| Crystal | Space group | System | experiment | Functional | Remark | Ionization potential [eV] |
|---|---|---|---|---|---|---|
| tetragonal YBiSe | P4/nmm | (100) surface plane, 8.4 Å thick | - | r2SCAN | - | 4.71 |
| double perovskite Sr$_2$LuNbO$_6$ | - | (010) surface plane, 8.7 Å thick | - | HSE06 | - | 6.48 |
| rhombohedral ZrSHCl | R3m | ultrathin sheet, 1L nanosheet | - | PBEsol | doubtful | 6.70 |
| HfSnSSe3 | - | neutral S-on-Sn antisite in a sheet, 24-atom cell | - | HSE06 | doubtful | 6.49 |
| Cd2ZnS2Te | Cm | (010) surface, 6.2 Å film | - | PBEsol | - | 5.62 |
| tetragonal ordered PbSnS$_{1.5}$Se$_{0.5}$ | P4mm | (110) surface plane, 5.9 Å thick | - | HSE06 | - | 4.73 |
| rhombohedral ordered In$_{0.5}$Ga$_{0.5}$S$_{0.5}$Te$_{0.5}$ | R3m | ultrathin sheet, 3L | - | optB88-vdW | doubtful | 6.20 |
| cubic Ba$_2$MgSO$_6$ | Fm$\bar{3}$m | (110) surface plane, 8.2 Å thick | - | HSE06@PBE | - | 6.22 |
| Rb2HgGeSe4 | I-4 | (100) surface, 11.6 Å film | - | PBEsol | - | 5.29 |
| Ag2SO3 | P21/c | (001) surface, 14.1 Å film | - | HSE06 | - | 6.68 |
| RbMgSb | P4/nmm | (100) surface, 17.0 Å film | - | HSEsol+SOC | - | 3.66 |
| monoclinic InGaAlP$_3$ | Cc | (010) surface plane, 11.9 Å thick | - | v2-sregTM | - | 5.47 |
| orthorhombic Ag$_2$SiS$_3$ | Cmc2$_1$ | (100) surface plane, 5.7 Å thick | - | HSE06 | - | 6.35 |
| orthorhombic CaTiN$_2$ | Pmmn | (100) surface plane, 3.6 Å thick | - | PBEsol | - | 3.45 |
| orthorhombic ordered Cd$_{0.5}$Zn$_{0.5}$S | Pmn2$_1$ | (110) surface plane, 3.4 Å thick | - | rev-vdW-DF2 | - | 5.97 |
| GaAlSeS | P3m1 | sheet, 2 layers | - | LDA | doubtful | 5.18 |
| Ga5NP3As | R3m | (11-20) surface, 3.8 Å film | - | LDA | - | 5.83 |
| monoclinic IrPS$_3$Se | C2/m | ultrathin sheet, 1L nanosheet | - | HSE06+D3 | - | 6.41 |
| orthorhombic RbUAuTe$_3$ | Cmcm | (110) surface plane, 4.2 Å thick | - | PBEsol | - | 3.89 |
| monoclinic ZnSb$_2$ | P2$_1$/c | (100) surface plane, 9.8 Å thick | - | HSE06 | - | 4.70 |
| hexagonal SbSeCl | P6$_3$mc | ultrathin sheet, 2L | - | LDA | doubtful | 6.64 |
| rhombohedral RaGa$_2$Br$_6$ | R3 | ultrathin sheet, 1L nanosheet | - | r2SCAN+D3(BJ)+SOC | - | 7.01 |
| rhombohedral Bi$_2$Se$_2$Te | R3m | ultrathin sheet, 3L | - | rVV10 | doubtful | 4.89 |
| CdS | R3m | (11-20) surface, 6.2 Å film | CdS (phase not stated): ionisation energy = 7.26 eV (photothreshold) | PBEsol | - | 6.05 |